Computed values

A (001)-oriented surface of Nb4Pt [C2/m] (8.2 Å thin film) was studied in PBEsol, where its density of states within about 0.2 eV of the Fermi energy equals 1.065 states/eV per atom.
Within r2SCAN, the (110) surface of YZrN2 [P4/mmm] (7.0 Å film) is found to have a density of states within about 0.2 eV of the Fermi energy of 0.174 states/eV per atom.